DFT results

We ran PBEsol on HSE06 geometries on the S-H pair (S_C–H_i) in cubic C (Fd-3m) (charge 0, spin 1/2, about Cs symmetry, nucleus: H with 1 S at 1.28 Å, part of the defect, 1.28 Å from the atom with the most spin) and found that its A_iso(¹H) is -3.12 MHz, its T(¹H) (A∥ = A_iso + 2T) is 4.42 MHz and its ∫(ρ↑ − ρ↓) dV over the atom's Voronoi cell is 0.016 electrons.